Calculated properties

1. c-elemental silicon, Bi(Si)-V(Si) complex, charge +1, spin 1, about Cs symmetry, nucleus: Si with 3 Si at 2.34 to 2.35 Å, with the most spin, mean of 2 alike: PBEsol on HSE06 geometries (remark: the ground state is unsure; not a gapped ground state in this method) atomic spin population (Voronoi partitioning) 0.303 electrons
2. monoclinic HfO2 (P21/c), Zr on Hf's site next to interstitial N, charge +2, spin 1/2, about C1 symmetry, nucleus: Hf with 7 O at 2.03 to 2.26 Å and 1 N at 2.93 Å, 2.93 Å from the atom with the most spin: DD-PBE0 on HSE06 geometries atomic spin population (Voronoi partitioning) 0.007 electrons
3. 4H-carborundum, Re(Si), 4H polytype, charge +2, spin 1/2, on the quasi-cubic site of Si, about C1 symmetry, nucleus: Si with 4 C at 1.86 to 1.92 Å, 3.15 Å from the atom with the most spin, mean of 2 alike: PBEsol on HSE06 geometries atomic spin population (Voronoi partitioning) 0.015 electrons
4. monoclinic zirconium(IV) oxide (P2_1/c, monoclinic), Pd(Zr), charge -3, spin 1/2, about C1 symmetry, nucleus: Zr with 7 O at 2.06 to 2.32 Å, 2.93 Å from the atom with the most spin: hybrid DFT (HSE06) atomic spin population (Voronoi partitioning) -0.004 electrons, integrated s spin density inside the atomic PAW sphere -0.001 electrons, Nd↑ − Nd↓ in the atom's PAW sphere -0.003 electrons
5. cubic yttrium sesquioxide, F(O)-Hf(Y) complex, charge -2, spin 1, on the Y site with 6 O at a mean 2.28 Å, about C1 symmetry, nucleus: Hf with 5 O at 2.09 to 2.24 Å, part of the defect, 3.72 Å from the atom with the most spin: r²SCAN on HSE06 geometries atomic spin population (Voronoi partitioning) 0.115 electrons
6. zinc-blende GaP (F-43m), Te on P's site next to a vacancy of P, charge +1, spin 1/2, about C1 symmetry, nucleus: P with 4 Ga at 2.35 to 2.38 Å, 2.38 Å from the atom with the most spin: hybrid DFT (HSE06) (remark: this charge is never the stable one) atomic spin population (Voronoi partitioning) 0.051 electrons, integrated s spin density inside the atomic PAW sphere 0.004 electrons, site-projected net spin of p character (PAW sphere) 0.020 electrons, Nd↑ − Nd↓ in the atom's PAW sphere 0.003 electrons
7. carbon (C) (Fd-3m, cubic), Se(C), charge -1, spin 1/2, about Cs symmetry, nucleus: C with 4 C at 1.51 to 1.55 Å, 3.78 Å from the atom with the most spin, mean of 2 alike: r²SCAN on HSE06 geometries (remark: this charge is never the stable one; probably depends on the cell's size) atomic spin population (Voronoi partitioning) 0.012 electrons
8. HfSiO4 (I41/amd), La on Hf's site, charge 0, spin 1/2, about C1 symmetry, nucleus: La with 8 O at 2.30 to 2.48 Å, part of the defect, 4.85 Å from the atom with the most spin: r²SCAN on HSE06 geometries (remark: the defect's images may have set the spin's place) atomic spin population (Voronoi partitioning) 0.006 electrons